[RPBE] isolated tungsten adatom on the (111) surface of iridium subjected to 1.5% tensile biaxial strain (remark: the same calculation in r2SCAN+rVV10 missed its lab check on metal adatoms): adatom binding energy relative to the free atom (negative = bound) = -6.390 eV
[r2SCAN+rVV10] Na_1 on Cu(111) (remark: this method missed its lab check on metal adatoms): adatom binding energy relative to the free atom (negative = bound) = -2.282 eV
[r2SCAN+rVV10] a single Pd adatom on Pt(111) (remark: this method missed its lab check on metal adatoms; the program warned about an electronic state): adatom binding energy relative to the free atom (negative = bound) = -3.777 eV
[r2SCAN+rVV10] lone Ru adatom on the Pb-alloyed Ta(110) surface, with Pb in 25% of top-layer sites (remark: this method missed its lab check on metal adatoms; the added element's arrangement is assumed): adatom binding energy relative to the free atom (negative = bound) = -6.141 eV
[RPBE] isolated cobalt adatom on the (111) surface of aluminum subjected to 3% tensile biaxial strain (remark: the same calculation in r2SCAN+rVV10 missed its lab check on metal adatoms; the adatom is metastable, as it's lower once it enters or rearranges the surface; it's partly embedded in the top layer): adatom binding energy relative to the free atom (negative = bound) = -3.619 eV
[r2SCAN+rVV10] isolated nickel adatom on the (110) surface of tungsten subjected to 1.5% tensile biaxial strain (remark: this method missed its lab check on metal adatoms): adatom binding energy relative to the free atom (negative = bound) = -4.785 eV
[HSE06+D3(BJ)//r2SCAN+rVV10] a single W adatom on Si(111), with one F on each top Si atom (remark: the same calculation in r2SCAN+rVV10 missed its lab check on metal adatoms; the adatom is metastable, as it's lower once it enters or rearranges the surface; an idealized termination): adatom binding energy relative to the free atom (negative = bound) = -3.253 eV
[r2SCAN+rVV10] a single Nb adatom on Pd(111) (remark: this method missed its lab check on metal adatoms; the slab's magnetism may be an artefact): adatom binding energy relative to the free atom (negative = bound) = -5.998 eV
[rev-vdW-DF2] a single In adatom on bare TiN(111), ending in Ti (remark: the same calculation in r2SCAN+rVV10 missed its lab check on metal adatoms): adatom binding energy relative to the free atom (negative = bound) = -3.061 eV
[r2SCAN+rVV10] Bi_1 on Rh(110) (remark: this method missed its lab check on metal adatoms; the slab's magnetism may be an artefact): adatom binding energy relative to the free atom (negative = bound) = -4.879 eV